Computed values

Calculations on a free-standing (-111) slab of monoclinic (P21/c) ZrO2 with 6 cation layers (2×1 cell, bare, doped with 1 Si for Zr per 89 Å² cell, dopants in the middle layers) with one-shot HSE06 on r²SCAN+rVV10 orbitals and geometries (remark: not checked against measurements) yield a solution energy (taking up α-cristobalite and giving off monoclinic ZrO2) of 2.278 eV per Si.
With HISS, we obtain for N on O's site near the interface of SiO2 on Si(001) (0.5 Å into the amorphous SiO2 from interface 2, at a site bonded to 2 Si) (remark: one site in one model; shallow levels aren't counted) a stable charge with the Fermi level at the VBM of Si of 0.00 e and a stable charge with the Fermi level at the CBM of Si of -1 e.
With r²SCAN on HSE06 geometries, we obtain for C(O)–V(O) in HfO2 (hafnium oxide) (#29) (charge +3, spin 1/2, on the O site with 3 Hf at a mean 2.10 Å and the O site with 4 Hf at a mean 2.18 Å, about C1 symmetry, nucleus: C with 1 O at 1.40 Å and 3 Hf at 2.20 to 2.50 Å, part of the defect and with the most spin) (remark: the electron may be partly the host's own) a net spin on the atom (in its Voronoi cell) of 0.654 electrons.
With r2SCAN meta-GGA, we obtain for a Ga atom (neighbours O at 1.83, 1.85, 1.85 and 1.88 Å; nearest metal In at 3.28 Å) in amorphous In-Ga-Zn-O (In:Ga:Zn = 3:2:1) (defect-free, quenched sample 5) (remark: not checked against measurements; a learned potential made the glass) an initial-state Ga 1s binding-energy shift (relative to its element's mean in the defect-free film) of -0.01 eV.
Calculations on a Cd(Mg) center in normal spinel magnesium aluminate with DD-RSH-CAM (remark: the host's gap may be too wide) yield a transition level above valence band (+1/0) of 1.50 eV, a transition level below conduction band (+1/0) of 7.74 eV, a transition level above valence band (0/-1) of 9.05 eV and a transition level below conduction band (0/-1) of 0.19 eV.
Calculations on Ti(Zr)–V(O) in monoclinic zirconia (charge +1, spin 1/2, on the O site with 3 Zr at a mean 2.09 Å, about C1 symmetry, nucleus: Zr with 7 O at 2.07 to 2.31 Å, 3.34 Å from the atom with the most spin) with HSE06 hybrid DFT (remark: not checked against measurements) yield a quadrupole coupling eQVzz/h of ⁹¹Zr of -32.7 MHz and a field-gradient asymmetry η of 0.52.
Calculations on a B(Si) center in Si2N2O (disilicon dinitride oxide) (#36) (net spin 2 μB at charge +1 and 1 μB at charge 0) with r2SCAN meta-GGA (remark: one charge would lose its carrier to a band; such values missed their lab check) yield an effective phonon energy (charge +1, along the +1/0 configuration coordinate) of 45 meV, a relaxation energy (charge 0, from the geometry of charge +1) of 0.54 eV, a Huang Rhys factor (charge 0, from the geometry of charge +1) of 6.9, an effective phonon energy (charge 0, along the +1/0 configuration coordinate) of 59 meV and an emission width at 0 K (electron capture at charge +1) of 0.49 eV.
Calculations on the reaction Al* + 3 F* + PEt3(g) → Al vacancy + AlF3(PEt3)(g) at a top Al atom (originally bonded to 3 F and 3 O) on surface-fluorinated α-Al2O3(0001), 10.2 F nm⁻² (in a rebuilt form of the surface, 1.37 nm² cell) with r²SCAN+rVV10 (remark: not checked against measurements; the surface has many rebuilt forms, and lower ones may exist) yield an overall reaction energy per atom removed of 3.01 eV.
Calculations on c-BN:Sn (F-43m) with Sn_B on 6.25% of B sites, 5.3×10²¹ cm⁻³ (periodic array of neutral dopants, at the undoped r2SCAN lattice, no spin-orbit coupling) with r2SCAN meta-GGA (remark: not checked against measurements) yield a shift of the valence band edge on doping (aligned at the host's cores) of -0.033 eV, a spectral weight kept by the valence band edge of 85 %, a share of the valence band edge on Sn of 4.7 %, a shift of the conduction band edge on doping (aligned at the host's cores) of -0.376 eV, a spectral weight kept by the conduction band edge of 93 % and a share of the conduction band edge on Sn of 21 %.
With GGA-PBEsol, we obtain for polar orthorhombic (Pca21) Hf0.75Zr0.25O2 with Ca on 3.12% of the cation sites and compensating vacancies on 1.56% of the O sites (stress-free, one quasi-random Hf23Zr8CaO63 cell, single domain, axis 1 the long one and 3 along the polarization as counted from fluorite) (remark: not checked against measurements) a piezoelectric constant e33 of -1.27 C/m², a piezoelectric constant e31 of -1.28 C/m², a piezoelectric constant e32 of -1.46 C/m², a piezoelectric constant e15 of -0.19 C/m² and a piezoelectric constant e24 of 0.65 C/m².
With rev-vdW-DF2, we obtain for the decomposition of surface-bound CH3CH2OH to surface-bound CH2CH2OH and H on Mo(110) with 5.3 coadsorbed I atoms per nm² (1.12 nm² cell) (remark: the barrier may be too high, as the path starts above the reactants' lowest state) a C-H distance in the transition state (breaking bond) of 1.50 Å, a magnitude of the transition state's imaginary frequency (rigid slab) of 918 cm-1, a net Bader charge on the adsorbate in the transition state of -0.43 e and a zero-point correction to the forward barrier of -0.15 eV.
Calculations on an O atom (bonded to 3 Ga at 1.87 to 1.94 Å) in amorphous gallium zinc oxide with an atomic Ga:Zn ratio of 5:1 (defect-free, quenched sample 7) with HSE06 on r²SCAN geometries (remark: such values missed their lab check; a learned potential made the glass) yield a quadrupole coupling C_Q of ¹⁷O of 5.02 MHz.
With transition-state theory on r²SCAN+rVV10, we obtain for the reaction MoCl5 → MoCl4* + Cl* (dissociative adsorption) on bare Ir(111) (1.02 nm² cell) (remark: this method missed its lab check on barriers) a log10 of the rate constant of crossing the barrier in s⁻¹ (from the adsorbed state, 100 °C) of 11.3, a log10 of the rate constant of crossing the barrier in s⁻¹ (from the adsorbed state, 200 °C) of 11.6, a log10 of the rate constant of crossing the barrier in s⁻¹ (from the adsorbed state, 300 °C) of 11.8 and a log10 of the rate constant of crossing the barrier in s⁻¹ (from the adsorbed state, 400 °C) of 12.0.
Calculations on Se(Si)–F(i) in Si (silicon) (net spin 0 μB at charge +1 and 1 μB at charge 0) with DD-r²SCAN (remark: it has rearranged away from the named sites; such values missed their lab check) yield a vertical emission energy if radiative (electron capture at charge +1) of 0.11 eV, a vertical photoionization energy (electron release from charge 0) of 0.15 eV, a vertical emission energy if radiative (hole capture at charge 0) of 0.99 eV and a vertical photoionization energy (hole release from charge +1) of 1.04 eV.
Calculations on an O atom (neighbours Ga at 1.97 Å (which has 5 O), In at 2.08 Å (5 O), In at 2.14 Å (5 O), In at 2.33 Å (7 O); 3.69 Å from the defect) at interstitial H (charge -1; as H on metal; nearest metals Ga at 1.8 Å, In at 1.9 Å, In at 3.0 Å, In at 3.6 Å and In at 3.7 Å) in amorphous indium gallium oxide with an atomic In:Ga ratio of 1:1 with r2SCAN meta-GGA (remark: such values missed their lab check; a learned potential made the glass; usually not the lowest form at this charge; includes a lasting rearrangement of the glass) yield a quadrupole coupling C_Q of ¹⁷O of 2.80 MHz and a field-gradient asymmetry η of 0.63.
Calculations on F on N's site next to Li on Ga's site in wurtzite GaN (P63mc) (charge 0, Cs symmetry, local vibrational mode: the 3rd highest of 6, mostly of atoms other than the defect's Li and F, in a phonon gap) with HSE06 at r²SCAN's lattice (remark: its lab check passed, but had no case like this) yield a harmonic wavenumber (72-site cell, one k-point) of 499 cm-1.
Calculations on oxygen vacancy near the a-Y2O3/a-SiO2 interface (1.7 Å into the amorphous Y2O3 from interface 1, at a site bonded to 4 Y) with TASK (remark: one site in one model; shallow levels aren't counted; a lower structure may be missing) yield a stable charge with the Fermi level at the VBM of amorphous Y2O3 of 2 e and a stable charge with the Fermi level at the CBM of amorphous Y2O3 of 0.00 e.
With optB88-vdW//rev-vdW-DF2, we obtain for the reaction Ti(CH3)2Cp2* → Ti(CH3)2(Cp)* + (Cp)* on Si-terminated C54-TiSi2(111) precovered with 3.9 N(CH3)2 per nm² (1.82 nm² cell) (remark: the same calculation in rev-vdW-DF2 missed its lab check on clean surfaces' barriers; the search may have missed a lower arrangement of the layer; a lower path may have been missed; only an estimate, as no saddle converged) an activation barrier from the adsorbed reactant of 2.99 eV and an energy of the transition state relative to the gas-phase reactant of 2.23 eV.
With HSE06 hybrid DFT, we obtain for H_i near the SiO2/GaN interface, both polar faces of GaN (1.5 Å into the amorphous SiO2 from interface 1, the Ga face, (0001), of GaN against SiO2, bonded to 1 O at charge +1, bonded to 1 Ga at charge -1) (remark: one site in one model; this method missed its lab check; includes rebonding) a mass-weighted displacement ΔQ between the charge states (+1/-1) of 5.8 amu^½ Å.
Calculations on Ni on Ga's site in zinc-blende GaAs (F-43m) (neutral, 3 unpaired electrons) with GGA-PBEsol (remark: from a small supercell, whose images affect the defect strongly) yield a distance from Ni to As (the 4 nearest As) of 2.32 Å.
Calculations on the reaction Rh(hfac)(CO)2(g) + 5/2 H2(g) + 5 O2(g) → Rh(s) + 7 CO2(g) + 6 HF(g) (hfac: hexafluoroacetylacetonate) with ωB97M-V with measured sublimation enthalpies (remark: this method missed its lab check) yield a reaction enthalpy at 298 K of -25.61 eV.
With r²SCAN+rVV10//rev-vdW-DF2, we obtain for NH2NH on ruthenium(0001) with a chd precoverage of 1.3 per nm² (1.59 nm² cell, chd: 1,3-cyclohexadiene) (remark: the same calculation in rev-vdW-DF2 missed its lab check on clean surfaces; the search may have missed a lower arrangement of the layer; the clean surface's cell may differ in width) a change in adsorption energy from the clean surface (positive if weaker) of 0.27 eV.
Calculations on a Hg(Ge) center in rutile germanium dioxide (#136) (net spin 2 μB at charge 0 and 1 μB at charge -1) with r2SCAN meta-GGA (remark: such barriers missed their lab check, and real ones can be far lower) yield a Marcus capture barrier (electron capture at charge 0) of 0.18 eV, a classical capture barrier from the configuration-coordinate curves (hole capture at charge -1) of 0.03 eV and a Marcus capture barrier (hole capture at charge -1) of 0.03 eV.
With r2SCAN meta-GGA, we obtain for near-interface As vacancy in HfO2/GaAs(110) (3.1 Å into the GaAs from interface 1, the upper (110) face of GaAs against HfO2, at a site bonded to 4 Ga) (remark: one site in one model; the defect moves or rebonds away from this site; not converged with the cell's size; the same calculation in HSE06 missed its lab check) a transition level above valence band of GaAs (-1/-3) of 0.83 eV.
Calculations on B on Si's site next to Mg on Si's site in β-Si3N4 (P63/m) (charge -2, spin 1/2, about Cs symmetry, nucleus: Si with 4 N at 1.72 to 1.74 Å, 3.36 Å from the atom with the most spin, mean of 2 alike) with DD-PBE0 on HSE06 geometries yield a net spin on the atom (in its Voronoi cell) of 0.000 electrons.
With r²SCAN+rVV10, we obtain for In-doped polar orthorhombic HfO2 (Pca2₁) with In on 6.25% of cation sites and charge-compensating vacancies on 1.56% of O sites ((111) film at -2% biaxial strain, one quasi-random Hf30In2O63 cell, lowest unconstrained path found for polarization reversal in 32 formula units) a volume per cation site (at the transition state) of 33.05 Å³ and a calculated band gap (at the transition state) of 4.20 eV.
Calculations on an O atom (bonded to 4 Zn; 3.27 Å from the defect) at an O vacancy (charge +2; the missing O was bonded to 2 Ga and 1 Zn; nearest metals Ga at 1.9 Å, Zn at 2.2 Å, Zn at 3.3 Å, Zn at 3.5 Å and Zn at 3.5 Å) in amorphous gallium zinc oxide with an atomic Ga:Zn ratio of 1:5 with r2SCAN meta-GGA (remark: such values missed their lab check; a learned potential made the glass; includes a lasting rearrangement of the glass) yield a quadrupole coupling C_Q of ¹⁷O of 3.24 MHz and a field-gradient asymmetry η of 0.50.
Calculations on the removal of one surface atom as SiF(g) on 0.9 HF nm⁻² on initially bare 4H-SiC(11-20) (1.07 nm² cell) with rev-vdW-DF2//r²SCAN+rVV10 (remark: not checked against measurements; an upper bound) yield a removal energy (at the easiest site found, with any ligands taken from the surface) of 8.43 eV.
Calculations on the aqueous cleavage of the Si-O bond of Si(OH)2F-OSi(OH)3 (a cluster model of SiO2) by acid hydrolysis with H3O⁺ (1 further explicit water, etchant at 1 mol/L, associative path) with LC-ωPBE-D3(BJ)/SMD//B3LYP-D4 (remark: this method missed its lab check; with so few waters the separated reactants lie too high, so the etchant seems too reactive) yield a Gibbs energy of the reactant complex relative to the separated reactants (25 °C) of 31.5 kJ/mol, a Gibbs energy of the first transition state relative to the separated reactants (Si-O forms, 25 °C) of 65.2 kJ/mol, a Gibbs energy of the first intermediate relative to the separated reactants (adduct, 25 °C) of 63.2 kJ/mol, a Gibbs energy of the second transition state relative to the separated reactants (H transfer, 25 °C) of 90.7 kJ/mol, a Gibbs energy of the second intermediate relative to the separated reactants (adduct, 25 °C) of 89.6 kJ/mol and a Gibbs energy of the third transition state relative to the separated reactants (H transfer, 25 °C) of 90.5 kJ/mol.
With PBEsol on HSE06 geometries, we obtain for an O vacancy with added Cl (charge +1; 2.1 Å into the amorphous Al2O3 from the interface; nearest its centre are Cl at 0.0 Å, Al at 2.2 Å and In at 2.6 Å) in a stack of amorphous Al2O3/amorphous InGaZnO4 heterostructure (remark: atoms' shifts narrowly missed their lab check; one small model of the interface; includes a wider rearrangement of the stack) an initial-state O 1s binding-energy shift caused by the defect (one atom 2.9 Å from the defect's centre, the higher in value of 2 sorts there) of 0.27 eV, an initial-state O 1s binding-energy shift caused by the defect (one atom 3.0 Å from the defect's centre) of 0.67 eV, an initial-state O 1s binding-energy shift caused by the defect (one atom 3.1 Å from the defect's centre) of 0.35 eV, an initial-state O 1s binding-energy shift caused by the defect (one atom 3.2 Å from the defect's centre, the lower in value of 2 sorts there) of 0.31 eV, an initial-state O 1s binding-energy shift caused by the defect (mean over 2 atoms 3.2 Å from the defect's centre, the higher in value of 2 sorts there) of 0.40 eV and an initial-state Al 2p binding-energy shift caused by the defect (one atom 3.2 Å from the defect's centre, the lower in value of 2 sorts there) of 0.41 eV.
Calculations on the reaction CCCC* → 2 C2* on Sc/Si-terminated ScSi(010) (axes c < a < b) with rev-vdW-DF2 yield a C-C distance in the transition state (breaking bond) of 1.92 Å, a magnitude of the transition state's imaginary frequency (rigid slab) of 404 cm-1, a net Bader charge on the adsorbate in the transition state of -3.73 e and a zero-point correction to the forward barrier of -0.08 eV.
With r²SCAN on HSE06 geometries, we obtain for Sn on In's site next to interstitial O in bixbyite In2O3 (Ia-3) (charge 0, spin 1/2, on the In site with 6 O at a mean 2.19 Å, about C1 symmetry, nucleus: O with 1 Sn at 2.04 Å, 1 In at 2.11 Å and 1 O at 2.14 Å, part of the defect and with the most spin) (remark: this charge is never the stable one; in a test radical the isotropic part was over 25% off the all-electron value) an isotropic ¹⁷O hyperfine coupling a of -77.6 MHz and an axial ¹⁷O hyperfine coupling b (A∥ = a + 2b) of -91.3 MHz.